Computed values

Ge3Si4C3 in Cm, at 12 GPa by DFT-HSE06 => calculated band gap 0.00 eV